Calculated properties

crystal  symmetry  case  theory  remark  result
amorphous form of InGaZnO₄  -  In atom (with a share of the trapped electrons; neighbours O at 2.15, 2.15, 2.22, 2.23 and 2.50 Å; nearest metal In at 2.98 Å; 2.0 Å from the defect) at an O vacancy with one H 4.1 Å away (charge -1; as H on metal; the missing O was bonded to 2 Ga and 1 Zn; the metals nearest to the vacant site are In at 2.0 Å, In at 2.1 Å, In at 2.4 Å, Ga at 2.8 Å and Ga at 3.5 Å)  LAK ΔSCF on r2SCAN geometries  not checked against measurements; a learned potential made the glass; it may ionize in a larger cell; metals trap two of the electrons, and in HSE06 such forms are almost never as stable as charge +1; without the cell's charged background, about 0.2 eV higher per unit of positive charge  In 3d binding energy relative to the average for indium in the defect-free film -0.48 eV
[NbO(H₃SiO₄)₂(OH)(H₂O)₂] in water  -  octahedral, singlet, ligand bound by 2 O, protonated at O ×6; ligand, in any protonation state: silicate  ωB97M-V/SMD//B3LYP-D4 with 12 explicit outer waters  -  total intrinsic atomic orbital (IAO) charge on the outer waters 0.35 e
WS₂  -  S PKA, 2H polytype, bonded to 3 W, 150-atom cell at 0 K, r2SCAN+rVV10 lattice, recoil about 3° off [0001] and 47° from a bonded neighbour, impact parameter 0.2 Å to the S atom 3.1 Å ahead, single trajectory at 35.7 eV recoil energy  r2SCAN molecular dynamics  may be off, as a trajectory didn't conserve energy well  distance of the primary knock-on atom (PKA) from its initial position at 38.94 fs 2.76 Å; distance of the primary knock-on atom (PKA) from its initial position at 59.87 fs 3.58 Å; distance of the primary knock-on atom (PKA) from its initial position at 87.72 fs 3.65 Å; distance of the primary knock-on atom (PKA) from its initial position at 132.47 fs 2.45 Å; distance of the primary knock-on atom (PKA) from its initial position at 196.49 fs 3.01 Å; distance of the primary knock-on atom (PKA) from its initial position at 296.44 fs 4.70 Å
the aqueous equilibrium [Co(C2O4)(H2O)4]⁺ + C2O4²⁻ ⇌ [Co(C2O4)2(H2O)2]⁻ + 2 H2O  -  ligand, in any protonation state: oxalate  DLPNO-CCSD(T)/CBS//B3LYP-D4 plus ωB97M-V/SMD solvation with no outer waters  the same calculation in ωB97M-V/SMD missed its lab check; the method's mean absolute error on like measurements is 9.5 log units; a large T1 diagnostic  base-10 logarithm of the binding constant K at 25 °C 21.8
a-In-Ga-O (cation ratio In:Ga = 1:2)  -  O atom (bonded to 1 In and 2 Ga; 2.52 Å from the defect) at interstitial H (charge -1; as H on metal; nearest metals Ga at 1.7 Å, Ga at 1.9 Å, In at 3.3 Å, Ga at 3.4 Å and Ga at 3.4 Å)  r2SCAN meta-GGA  not checked against measurements; a learned potential made the glass; usually not the lowest form at this charge; without the cell's charged background, about 0.2 eV higher per unit of positive charge; with the core hole its sign may differ  O 1s XPS binding energy shift (initial-state approximation) referenced to the mean of all O sites in the defect-free film -0.27 eV; initial-state O 1s core-level shift (CLS) from the same atom's binding energy in the pristine structure -0.38 eV
clean Ir(111) surface  -  band of the C-H stretch of CH3 bonded to N (the 3rd highest in wavenumber of 3 such; one mode per cell) at the reacting site before the step NMe2* + H* → HNMe2 (earlier: HNMe2 dissociates at a bond to H), 1.0 nm² supercell  r2SCAN+rVV10  -  avg. bond length (stretching bonds) 1.106 Å; longitudinal Cartesian force constant between the bonded atoms 25.3 eV/Å²
bare Ti(0001) surface  -  ordered monolayer of the carboxylic acid C7H6O2 (R-COOH → RCOO* + ½ H2, R = phenyl), 3.85 molecules/nm², 2 per cell  rev-vdW-DF2  this kind of calculation missed its lab check; r2SCAN+rVV10's magnetism here may be an artefact; such changes were mostly too negative; a carboxylate has bent over, and binds through its carbon too; without spin, though the layer may be magnetic  ΔΦ -1.39 eV
adsorbed Ti monomer on Au(111) stretched biaxially by 1.5%  -  -  transition-state theory on RPBE with r2SCAN+rVV10's prefactor  not checked against measurements; the prefactor is assumed, and may be tenfold off; only a scale, as the barrier is under 3 kT  single-path rate of place exchange between adatom and surface atom at 25 °C 1.9e+11 s⁻¹; single-path rate of place exchange between adatom and surface atom at 100 °C 3.4e+11 s⁻¹; single-path rate of place exchange between adatom and surface atom at 250 °C 6.6e+11 s⁻¹; single-path rate of place exchange between adatom and surface atom at 400 °C 9.6e+11 s⁻¹
ZrSiO4  I41/amd  Re on Zr's site, with the pure elements as reservoirs  HSE06 hybrid DFT  a hybrid suits this metal reservoir poorly; not checked against measurements  ΔEf(q = -1) with the Fermi energy at the VBM 14.20 eV; ΔEf(q = -2) with the Fermi energy at the VBM 20.02 eV; ΔEf(q = -3) with the Fermi energy at the VBM 26.32 eV
H₂F₃⁻-mediated Si–N bond breaking in the Si(NH₂)(OH)₂-NH₂ cluster model of silicon nitride in water  -  associative attack at 1 molar etchant, with 3 more water molecules included explicitly  ωB97M-V/C-PCM//B3LYP-D4  this method missed its lab check; the change with temperature is unreliable; ωB97M-V's Si-N barriers are far below those from measured etch rates  log10 of the per-bond transition state theory rate in s⁻¹ at 80 °C in 1 M etchant 7.4
the reaction Sc(Me-amd)3(g) + SiH3N(CH3)2(g) → ScSi(s) + CH3NCH2(g) + 3 C2H4(g) + 6 HCN(g) + 13/2 H2(g)  -  Me-amd: N,N'-dimethylacetamidinate  rev-vdW-DF2  this method missed its lab check, putting depositions too far uphill  reaction energy from total electronic energies 15.93 eV; Gibbs reaction energy at 200 °C, all gases at 1 bar each 4.29 eV; Gibbs reaction energy at 300 °C, all gases at 1 bar each 2.25 eV; Gibbs reaction energy at 400 °C, all gases at 1 bar each 0.22 eV
amorphous In-Ga-Zn oxide (In:Ga:Zn = 1:4:1)  -  In atom (bonded to 5 O; 2.70 Å from the defect) at interstitial H (charge -1; as a hydroxyl; nearest metals Ga at 2.5 Å, Ga at 2.7 Å, In at 2.7 Å, In at 2.7 Å and Zn at 2.8 Å)  LAK on r2SCAN geometries  such values missed their lab check, which had only other elements; a learned potential made the glass; metals trap two of the electrons, and in HSE06 such forms are almost never as stable as charge +1; includes a lasting rearrangement of the glass  quadrupole coupling constant C_Q of ¹¹⁵In 272 MHz
dissociation of adsorbed CH₃CC into CH₂CC* and H* on Si-terminated Mo₅Si₃(110)  -  -  optB88-vdW//rev-vdW-DF2  not checked against measurements  reaction energy for separately adsorbed reactants and products 0.37 eV
hydroxylated (101) surface of α-cristobalite SiO₂, 4.9 OH nm⁻², all single silanols  -  reaction O-SbCl2* + H2O + H2O → O-SbCl(OH)* + HCl + H2O (co-reactant's ligand exchange; following O-H* + SbCl3 → O-SbCl2* + HCl; the grafted Sb is bonded to one O of the surface), surface cell area 1.63 nm²  transition-state theory on ωB97M-V//r2SCAN+rVV10  r2SCAN+rVV10 missed its lab check on barriers; the products lie above the transition state; the saddle may be that of another motion  log10 k_ads→TS (k in s⁻¹) at 100 °C 2.9; log10 k_ads→TS (k in s⁻¹) at 200 °C 4.7; log10 k_ads→TS (k in s⁻¹) at 300 °C 5.9; log10 k_ads→TS (k in s⁻¹) at 400 °C 6.7
alpha-quartz GeO₂  P3₁21  P_Ge-Al_Ge complex, charge 0, C1 symmetry, local vibrational mode: the 9th highest of 12, in a phonon gap  r2SCAN meta-GGA  -  modal KE fraction (O neighbour, 1.50 Å from defect P) 0.20; fraction of the mode's kinetic energy on an O atom 1.55 Å from the defect's P (larger fraction of 2 such atoms) 0.18; modal KE fraction (O neighbour, 1.56 Å from defect P) 0.14; mode kinetic energy fraction on O at 1.55 Å from the defect P atom (lower value of 2 such neighbors) 0.10; modal KE fraction (O neighbour, 1.73 Å from defect Al) 0.07; fraction of the mode's kinetic energy localized on the defect's P atom 0.07
otherwise H-passivated Ge(110) surface  -  reaction SiCl3* + H* → SiCl2* + HCl(g) (elimination from an adsorbed fragment; the group's Cl leaves with the other site's H) at two bonded surface atoms (Ge-SiCl3 and Ge-H), surface cell area 1.36 nm²  r2SCAN+rVV10  not checked against measurements; a state with two lone dangling bonds may have a lower, spin-polarized form  barrier height 2.46 eV; overall reaction barrier, maximum energy rise from any state to a subsequent state, including product desorption 2.46 eV
zinc-blende InP  F-43m  point defect Au_In, in the q = -2 charge state  PBEsol (partly with r2SCAN force constants) + T-matrix  not checked against measurements; the defect's scattering is probably a little low; a charged defect's resonance can depend on the cell's size  lowest resonant phonon-scattering frequency, sharp or broad, from the scattering phase shifts 1.2 THz
the reaction SiH3Cl* → SiH2Cl* + H* on Si-terminated C54-TiSi2(111) precovered with 4.4 CH3CH(CH3)O per nm²  -  1.36 nm² cell  harmonic transition-state theory on rev-vdW-DF2  this method missed its lab check on clean surfaces' barriers; the surface itself rearranges; the layer rearranges into a higher form than its reference, and a lower one may exist; the layer has a lower arrangement that the search missed; counts from the reactant's rearranged layer; the top may be too high, as its layer is in a higher form than the reactant's; the search may have missed a lower arrangement of the layer  log10(k_rev/s⁻¹) at 300 °C, per site at unit coverages 10.2
gas-phase electron-impact dissociative ionization e + WCl₅(NiPr₂) → WCl₅⁺ + NiPr₂ + 2e  -  -  r2SCAN-D4//ωB97X-D3(BJ)  not checked against measurements  thermodynamic threshold energy at 0 K 10.25 eV
gaseous iPr-amd  -  name: the neutral radical of the N,N'-diisopropylacetamidinato ligand  binary-encounter-Bethe (BEB) theory on G0W0 levels//ωB97X-D3(BJ)  not checked against measurements  Maxwellian EII rate coefficient at kT_e = 2 eV 5.4e-16 m³/s; Maxwellian EII rate coefficient at kT_e = 3 eV 4.7e-15 m³/s; Maxwellian EII rate coefficient at kT_e = 5 eV 3.3e-14 m³/s; Maxwellian EII rate coefficient at kT_e = 10 eV 1.8e-13 m³/s
BP  F-43m  [110] tensile deformation with full transverse and shear relaxation  RPBE  -  σ_true at 15% tensile strain 34.6 GPa; σ_true at 17.5% tensile strain 37.1 GPa; σ_true at 20% tensile strain 38.9 GPa
Ni2Al3  P-3m1  La migration by the vacancy mechanism, on Ni's site, paired with a vacancy of Ni  PBEsol on r2SCAN geometries  the same calculation in r2SCAN missed its lab check; an upper bound  activation energy of diffusion at a fixed vacancy concentration 1.96 eV
ordered Mg₀.₂₅Zn₀.₇₅Se  P-43m  point defect C_Se, ordered alloy  DD-RSH-CAM  -  300 K emission peak width (FWHM) for capture of a CBM electron by the 0 charge state 0.46 eV
W on Ga's site with added H near the interface of amorphous Al2O3 on β-Ga2O3(-201)  -  7.0 Å into the β-Ga2O3 from interface 1  HSE06 hybrid DFT  one site in one model; one charge is only metastable; the passivant doesn't stay bonded at the defect; its depth differs with its charge; not checked against measurements  (+1/0) charge-state transition level above the valence-band edge of β-Ga₂O₃ 4.28 eV
monoclinic P21/c Hf₀.₅Zr₀.₅O₂ with 3.12% cation-site Ba doping and 1.56% of O sites vacant for charge compensation  -  +1% biaxial strain relative to the polar phase's (111) plane, lowest-energy orientation for this phase, one Zr₁₆Hf₁₅BaO₆₃ SQS cell  GGA-PBEsol  not checked against measurements  energy relative to the polar o-phase (Pca2_1) film 20.4 meV per formula unit
brookite TiO₂(210) (Pbca, free-standing slab, 4 cation layers)  -  reference cell for hkl: 9.2 × 5.4 × 5.1 Å, adsorbate loading per face: 4 HF per 73 Å²  PBEsol on r2SCAN+rVV10 geometries  not checked against measurements; sensitive to the arrangement of H  absolute value of the vacuum-level discontinuity across the film 0.00 eV
HfSiO4  I41/amd  P on Si's site next to a vacancy of Hf, charge 0, spin 1/2, about C1 symmetry, nucleus: Hf with 8 O at 2.10 to 2.27 Å, 4.55 Å from the atom with the most spin  HSE06 hybrid DFT  this charge is never the stable one; the isotropic part lacks core polarization  ¹⁷⁷Hf isotropic hyperfine parameter a_iso -1.41 MHz; ¹⁷⁷Hf dipolar HFC A_dip (A∥ = A_iso + 2A_dip) -0.05 MHz
exchange reaction ScBr₃(g) + SiCl(CH₃)₃(g) → ScBr₂Cl(g) + SiBr(CH₃)₃(g)  -  -  ωB97X-D3(BJ)  -  length of the first reactant's scandium–bromine bond undergoing reaction 2.41 Å; MBO of the reacting Sc–Br bond in reactant 1 1.12; q(Sc) (Hirshfeld, reactant 1) 0.59 e; second reactant's reacting Si–Cl bond length 2.08 Å; Mayer bond index for the Si-Cl bond that reacts in the second reactant 1.09; Hirshfeld charge on Si in the second reactant 0.39 e
parallel bilayer of GaSe-type AlSe on GaSe sliding from AbbA BccB to AbbA CaaC stacking  -  site order bottom to top, uppercase = anion, coherently strained layers  rev-vdW-DF2  not checked against measurements; sensitive to the choice of valence shells  interlayer binding energy (in AbbA CaaC stacking) 15.85 meV/Å²; sliding barrier (out of AbbA CaaC stacking) 14.12 meV per unit cell; sliding barrier per area (out of AbbA CaaC stacking) 1.148 meV/Å²; sliding barrier (out of AbbA BccB stacking) 13.57 meV per unit cell; peak interlayer shear stress (out of AbbA CaaC stacking) 265 MPa
Zn₀.₆₇Mg₀.₃₃O in the flat-layer P6_3/mmc-type hexagonal structure (planarity imposed), cation sites 12.5% occupied by Y and 6.25% vacant for charge neutrality  -  σ = 0, single SQS configuration, Zn₂₃Mg₁₆Y₆O₄₈  r2SCAN+rVV10  -  CN_eff(Zn) 4.4; mean Zn bond length 2.035 Å; CN_eff(Mg) 4.6; mean Mg bond length 2.032 Å; CN_eff(Y) 4.8; mean Y bond length 2.179 Å
single SnS₂ sheet on a polar monolayer Ga₂Se₃ substrate of the α-In₂Se₃ structure type  -  commensurate 1×1 on 1×1 cell with the polar layer strained, on reversal of that layer's dipole to point toward SnS₂ instead of away  r2SCAN+rVV10  not checked against measurements; rough, as the gap is nearly or fully closed  change in the electrostatic potential step ΔV (vacuum above minus vacuum below) 2.295 V
a free-standing (001) film of 6 cation layers cut from monoclinic (P21/c) ZrO2  -  2×1 cell, bare, doped with 2 La for Zr and 1 O vacancy per 54 Å² cell, dopants in the middle layers  r2SCAN on r2SCAN+rVV10 geometries  not checked against measurements; the doped film is only metastable  solution energy (hexagonal La₂O₃ consumed, monoclinic ZrO₂ formed) 0.391 eV per La; abs. change in face-to-face E_vac offset (doped vs. undoped) 0.37 eV